DFT results

At the PBEsol level, Nd2Bi3SbO8I2 [I4mm, No. 107] shows an enthalpy of formation of -2.00 eV/atom.
At the PET-OMat-S (machine-learned potential) level, Ag5Cu4 [P31m, No. 157] shows an enthalpy of formation of 0.10 eV/atom.